DFT results

Al(CH2CHCH2)(C2H5)2 adsorbed on the Al/Co-terminated CoAl(110) surface by detailed balance with unit sticking on optB88-vdW//rev-vdW-DF2 (remark: the same calculation in rev-vdW-DF2 missed its lab check on binding energies; a bond is so stretched that an adsorbate may be little more than its pieces) → common logarithm of the desorption rate coefficient k_des in s⁻¹ at 200 °C -10.6, common logarithm of the desorption rate coefficient k_des in s⁻¹ at 300 °C -5.6, common logarithm of the desorption rate coefficient k_des in s⁻¹ at 400 °C -2.1
amorphous Si3N4 with 4.3 NH2 and 4.3 NH per nm², surface Si atom (bonded to 4 N, and to F of the adsorbate; 1.7 Å below the adsorbate-free surface's top heavy atom) beside intact adsorbed WF6, coverage 0.86 per nm² by r²SCAN on r²SCAN+rVV10 geometries (remark: one small patch, and a learned potential made the glass; the surface is metastable, as it has a lower form; partly dissociated, with a bond stretched by over 18%) → initial-state Bader charge of Si (no core hole) 3.09 e, QTAIM charge of Si in the presence of the core hole, including the hole's charge 2.97 e
α-quartz SiO2 [P3221], Tc on Si's site, charge +2, spin 1/2, about C2 symmetry, nucleus: Tc with 4 O at 1.74 to 1.75 Å, part of the defect and with the most spin by HSE06 (remark: transition-metal guests' couplings missed their lab check; the orbital term is left out, and may be large) → axial ⁹⁹Tc hyperfine coupling b (A∥ = a + 2b) 112 MHz
silicon carbide [No. 216], 90° Shockley partial, Burgers vector 1/6⟨112⟩, line along ⟨110⟩, glide plane (111), core structure: glide set, with the single-period reconstruction, dipole array with cores 15 Å apart by HSE06 on r²SCAN geometries (remark: this method missed its lab check) → highest occupied level relative to the bulk VBM, over both cores (bulk band gap 2.23 eV) 0.55 eV, LUMO energy above the bulk valence-band edge, both cores considered, with a bulk bandgap of 2.23 eV 2.28 eV
copper [No. 225], solute Mo on the (111) surface, unreconstructed vicinal (557) surface, A-type steps, terrace width 12.4 Å, one Mo per 7.6 Å of step length, relative to Mo substituting for a surface Cu atom at the terrace center by RPBE on rescaled PBEsol geometries (remark: not checked against measurements; relaxed with another moment than this method's) → site energy for substitution of a step-edge Cu atom 0.35 eV, substitutional site energy at a surface-layer Cu position at the step bottom -0.19 eV, energy of the adatom site at the step, with the extra Cu atom at its bulk chemical potential 0.77 eV, energy of the terrace adatom site, with the extra Cu atom at its bulk chemical potential 1.49 eV
clean C54-TiSi2(001), reaction MoCl5 → MoCl3* + Cl* + Cl* (in which further bonds part too), 10 Pa gas pressure, 1.57 nm² cell by transition-state theory on rev-vdW-DF2//r²SCAN+rVV10 (remark: this method missed its lab check on sticking probabilities; other bonds change too; the slab has a lower form) → log10 of net reaction events per site per second at 150 °C, disregarding competing reactions 4.2, log10 of net reaction events per site per second at 250 °C, disregarding competing reactions 4.1, log10 of net reaction events per site per second at 350 °C, disregarding competing reactions 3.9, log10 of net reaction events per site per second at 450 °C, disregarding competing reactions 3.7
amorphous Al2O3 with 7.2 OH per nm², reaction O-H* + MoO2Br2 → O-MoO2Br* + HBr at a full inhibitor layer of bis(dimethylamino)dimethylsilane (bound by SiMe2(NMe2)2 + H* → SiC4H12N* + C2H7N; 1.8 per nm²), less one molecule per cell,, 1.11 nm² cell, gas at 10 Pa by transition-state theory on r²SCAN+rVV10 (remark: not checked against measurements; one patch of a glass that a learned potential made; the slab has a lower form; with estimated vibrations) → log10 of the first-order rate constant for desorption of the gaseous product in s⁻¹ at 400 °C 12.4, log10 of the reactive sticking probability at 400 °C -0.1
Ni5Al3 [No. 65], randomly placed Ni vacancies, 6.2 defects per 100 lattice sites, i.e. 10% of the Ni sublattice by PBEsol (remark: a cell changed shape, which a film might not allow) → atomic RMSD from ideal lattice sites 0.13 Å, largest principal strain against the perfect crystal at equal volume (in any cell, uncertain by up to 2 points) 6.0 %
H-passivated Ge(001)-(2×1), reaction SiCl2(g) + H* → SiHCl2* (insertion in a surface bond) at a surface Sn atom next to Ge, 2.56 nm² slab cell by transition-state theory on ωB97M-V//r²SCAN+rVV10 (remark: not checked against measurements) → lg(r/s⁻¹) per free surface site, gas → TS, 1 Torr, 300 °C 0.5, lg(r/s⁻¹) per free surface site, gas → TS, 1 Torr, 400 °C 0.7, lg(r/s⁻¹) per free surface site, gas → TS, 1 Torr, 500 °C 0.8, log10(k/s⁻¹) from the adsorbed state at 300 °C 7.0, log10(k/s⁻¹) from the adsorbed state at 400 °C 7.9, log10(k/s⁻¹) from the adsorbed state at 500 °C 8.5
Cu2Al3 [P-3m1] by RPBE + Boltzmann transport (remark: the same calculation in r2SCAN missed its lab check) → a-axis phonon-limited resistivity at 295 K 8.16 μΩ·cm, ρph along the c axis at 295 K 9.89 μΩ·cm, average electrical resistivity over crystal directions at 295 K, phonon scattering only 8.67 μΩ·cm
a-InGaZnO4 model prepared by cooling at 3 K/ps, O atom (bonded to 1 Ga and 2 Zn at 1.79 to 1.97 Å), defect-free, melt-quenched sample 4 by r²SCAN (remark: such values missed their lab check; a learned potential made the glass) → ¹⁷O NMR quadrupolar coupling parameter C_Q 5.32 MHz, quadrupolar asymmetry parameter ηQ 0.61
gas-phase reaction AsH2(tBu) → AsH2 + tBu by a collision-limit estimate on PBE0-D3(BJ) (remark: not checked against measurements) → upper-limit estimate of log10(k∞ / s⁻¹) at T = 200 °C -5.5, upper-limit estimate of log10(k∞ / s⁻¹) at T = 300 °C -1.2, upper-limit estimate of log10(k∞ / s⁻¹) at T = 400 °C 1.8
gas-phase unimolecular decomposition of the InH2(NH2) cation to InH(NH2) + H⁺ by ωB97M-V//ωB97X-D3(BJ) (remark: not checked against measurements) → ΔE of dissociation at 0 K 7.97 eV
a 4-atom Cu cluster on Si0.5Ge0.5(100)-(2×1), with one H on each dimer atom, unreacted with the surface by r²SCAN+rVV10 (remark: this method missed its lab check; an atom lies within the surface; rests on an intact structure that is metastable against reacting with the surface; the flat form isn't level) → energy of the heaped or upright form less the flat-lying form 0.18 eV
the gas-phase reaction NbF3 → NbF2 + F by CCSD(T)//PBE0-D3(BJ) (remark: not checked against measurements; a ground state's spin is unsure) → enthalpy of reaction at 298 K 544.5 kJ/mol
free pair of neutral cobalt and zinc atoms, lowest-energy state found, with respect to the isolated atoms by scalar-relativistic LDA (remark: not checked against measurements) → interaction energy ΔE_int at 0.6 Å 661.5 eV, interaction energy ΔE_int at 0.7 Å 386.8 eV, interaction energy ΔE_int at 0.8 Å 234.6 eV, interaction energy ΔE_int at 0.9 Å 141.5 eV, interaction energy ΔE_int at 1 Å 85.35 eV, interaction energy ΔE_int at 1.1 Å 51.99 eV
an isolated pair of neutral C and Ba atoms, lowest electronic state found, relative to the separate atoms by scalar-relativistic CCSD(T) (remark: not checked against measurements) → interaction energy ΔE_int at 0.15 Å 10868.8 eV, interaction energy ΔE_int at 0.2 Å 6257.7 eV, interaction energy ΔE_int at 0.25 Å 3866.1 eV, interaction energy ΔE_int at 0.3 Å 2548.0 eV, interaction energy ΔE_int at 0.35 Å 1775.5 eV, interaction energy ΔE_int at 0.4 Å 1283.9 eV
amorphous indium gallium zinc oxide with an atomic ratio of In:Ga:Zn = 2:3:1, In atom (bonded to 6 O; 3.47 Å from the defect) at an O vacancy holding one H (charge +1; as H on metal; the missing O was bonded to 2 In, 1 Ga and 1 Zn; nearest metals Ga at 1.8 Å, In at 2.1 Å, Zn at 2.5 Å, In at 2.5 Å and In at 3.6 Å) by LAK on r²SCAN geometries (remark: such values missed their lab check, which had only other elements; a learned potential made the glass) → ¹¹⁵In NMR quadrupolar coupling parameter C_Q 90 MHz
a regular Si-Si bond near the interface of SiO2 on Si0.75Ge0.25(001) strained to Si, 1.6 Å into the Si0.75Ge0.25 from interface 1, total charge 0, reaction: Si-Si + HF → Si-F + H-Si by r²SCAN + harmonic transition-state theory (remark: one path at one site in one model; only H's modes are counted; no tunnelling; not checked against measurements) → kH/kD for the forward reaction at 125 °C 3.6, kH/kD for the forward reaction at 400 °C 2.3
gas-phase dissociative electron attachment e⁻ + WOCl4(NHMe2) → WCl4(NHMe2)⁻ + O by B2GP-PLYP-D3(BJ)//ωB97X-D3(BJ) (remark: not checked against measurements) → 0 K thermochemical threshold energy 4.16 eV
amorphous Ga-Zn oxide (Ga:Zn = 5:1), Zn atom (bonded to 4 O; to 5 O without the defect; 3.15 Å from the defect) at interstitial H (charge -1; as H on metal; nearest metals Ga at 1.6 Å, Ga at 2.4 Å, Ga at 2.9 Å, Ga at 3.0 Å and Zn at 3.1 Å) by r²SCAN (remark: not checked against measurements; a learned potential made the glass; usually not the lowest form at this charge; without the cell's charged background, about 0.2 eV higher per unit of positive charge; with the core hole its sign may differ) → Zn 1s binding energy shift in the initial-state approximation, relative to the Zn mean in the pristine film 0.07 eV, Zn 1s binding energy shift without final-state effects, relative to the same atom in the absence of the defect 0.08 eV
SiH(NMe2)3 adsorbed on bare bixbyite Y2O3(111), coverage 0.52 per nm², reacted: split into SiC6H18N3 (on O and Y) and H (on Y), 1 Si-H bond opened by rev-vdW-DF2//r²SCAN+rVV10 (remark: not checked against measurements; other products may be lower) → E_ads for reactive adsorption from the gas phase (negative if exothermic) -2.16 eV
baddeleyite-type hafnium oxide, Hf-site Si complexed with O-site N, charge +2, spin 1/2, on the O site with 3 Hf at a mean 2.08 Å, about C1 symmetry, nucleus: Hf with 7 O at 2.03 to 2.28 Å, 4.37 Å from the atom with the most spin by r²SCAN on HSE06 geometries (remark: the isotropic part lacks core polarization) → isotropic hyperfine coupling constant of ¹⁷⁷Hf 6.32 MHz, ¹⁷⁷Hf dipolar HFC A_dip (A∥ = A_iso + 2A_dip) 0.64 MHz
diamond cubic Si [Fd-3m], Ge on Si's site next to a vacancy of Si, charge +1, spin 1/2, about Cs symmetry, nucleus: Si with 4 Si at 2.35 to 2.36 Å, 3.84 Å from the atom with the most spin by r²SCAN on HSE06 geometries (remark: sensitive to the k-mesh) → atomic spin population (Voronoi partitioning) 0.037 electrons
bare W(110) slab, reaction PC4H11O3* → PC4H10O2* + HO* at a full inhibitor layer of butylphosphonic acid (bound by BuPO3H2 → PC4H10O3* + ½ H2; 5.4 per nm²), lateral cell area: 1.48 nm² by RPBE//r²SCAN+rVV10 (remark: r2SCAN+rVV10 missed its lab check on layers' densities and losses; an unconfirmed saddle; other bonds change too) → highest barrier measured from an on-path minimum 1.07 eV
wurtzite GaN with 33.3% Y on the cation sublattice, (0001) film under -3% biaxial strain, one quasirandom Ga32Y16N48 supercell, lowest of the unconstrained polarization-reversal paths found, 48 f.u. reversed by PBEsol (remark: not checked against measurements) → polarization reversal barrier 48.0 meV per formula unit
vapor-phase elimination of atomic Cl from CH3Cl to give CH3 by B2GP-PLYP-D3(BJ)//ωB97X-D3(BJ) (remark: not checked against measurements) → BDE(0 K) 3.43 eV
SiF3CH3* → SiF2CH3* + F* step on the Si-terminated RhSi(011) slab (MnP prototype, axes b < a < c) by harmonic transition-state theory on rev-vdW-DF2 (remark: this method missed its lab check on barriers) → lg(k_fwd/s⁻¹) at 200 °C 3.9, lg(k_fwd/s⁻¹) at 300 °C 5.3, lg(k_fwd/s⁻¹) at 400 °C 6.3, log10 of the site-normalized backward rate constant in s⁻¹ at unit coverages, 300 °C -0.1, log10 of the reaction probability per incident gas molecule at 300 °C -7.6
aqueous [Ga(HO2)3(H2O)2], trigonal bipyramidal, singlet, ligand bound by 3 O, protonated at O ×3; ligand, in any protonation state: peroxide by ωB97M-V/SMD//B3LYP-D4 with 12 explicit outer waters → Σq_IAO(outer H2O) 0.10 e
CoH(PF3)4 adsorbed on the Co/Si-terminated CoSi(100) surface by rev-vdW-DF2 (remark: this method missed its lab check on binding energies) → adsorption Gibbs free energy ΔG_ads(T, p) at T = 200 °C and p = 10 Pa, harmonic approximation 0.62 eV, adsorption Gibbs free energy ΔG_ads(T, p) at T = 300 °C and p = 10 Pa, harmonic approximation 0.89 eV, adsorption Gibbs free energy ΔG_ads(T, p) at T = 400 °C and p = 10 Pa, harmonic approximation 1.17 eV
carbon-doped oxide (SiCOH) with one CH3 per Si (amorphous Si22C22O33H66 model), reaction Si-O + HBr → Si-Br + H-O of one molecule with one Si-O bond, for one representative 1.63 Å Si–O bond, attacked Si coordinated by 3 O and 1 C, leaving O by 2 Si, Si–O–Si angle 133° by r²SCAN on r²SCAN+rVV10 geometries (remark: not checked against measurements; the glass is a bond-switching model) → insertion energy of the intact molecule from the gas phase to a site beside the bond in the empty glass 0.33 eV
the reaction CHC(C)CH* → CHCC* + CH* on Mo(111) by RPBE//rev-vdW-DF2 (remark: the barrier may be too low, as DFT didn't follow the whole path) → energy barrier for the surface reaction from the adsorbed initial state 0.78 eV